Formula  Symmetry  Functional  Remark  E_form [eV atom⁻¹]
Ba2AlO3Cl  P4/nmm, No. 129  GGA-PBEsol  -  -2.84
BaPt2B2C  I4/mmm  HSE  doubtful: it includes the strain energy of another functional's geometry  -0.42
MnNi2Pt9  P-3m1, No. 164  r²SCAN  doubtful  -0.23
Cu2ZnGeSeSTe2  Cm, No. 8  GGA-PBEsol  -  -0.24
Sr3OSe2  P-3m1, No. 164  HSE  -  -2.29
Sc3ZnAl2  P4/mmm, No. 123  HSE  -  -0.48
BaSrCdAs2  Cmc2_1, No. 36  optB88-vdW  doubtful: it includes the strain energy of another functional's geometry  -1.05
AgAlTe2  R-3m, No. 166  r2SCAN+D3(BJ)-ATM  -  -0.23
In2SMoO8  Cmmm, No. 65  HSE  -  -1.28
CsNaZnS2  C2/c, No. 15  r²SCAN  -  -1.25
Mg2MnHf3Ir6  Immm, No. 71  r2SCAN+rVV10  -  -0.85
InSbS  P2_1/m, No. 11  PET-OMat-S (machine-learned potential)  -  -0.34
TiOsTl2  F-43m, No. 216  vdW-DF-C09  doubtful: it includes the strain energy of another functional's geometry  0.65
TiTaAuC  R3m  GGA-PBEsol  -  -0.62
ordered CaAl0.5Ga0.5SbO5  C2, No. 5  MACE-MPA-0 (machine-learned potential)  -  -2.41
TiPt3  I4/mmm  r²SCAN  -  -0.88
Cu2GaAlSe2S2  P1  GGA-PBEsol  -  -0.63
ScNi2Si2  I4/mmm, No. 139  RPA@r2SCAN  -  -0.70
ordered AuIn0.5Ga0.5S2  I-4, No. 82  MACE-MPA-0 (machine-learned potential)  -  -0.33
ordered Ba0.5Sr0.25Ca0.25Te  Cmmm, No. 65  GGA-PBEsol  -  -1.67
HfIrAg2  P4/mmm, No. 123  HSE  doubtful: it includes the strain energy of another functional's geometry  -0.17
SrCo2P2  P3_221, No. 154  HSE  -  -0.61
ordered ZnGe0.5Si0.5Sb2  I-4, No. 82  HSE  -  -0.06
Ba2Cu3Ga  Pmm2, No. 25  MACE-MPA-0 (machine-learned potential)  -  -0.11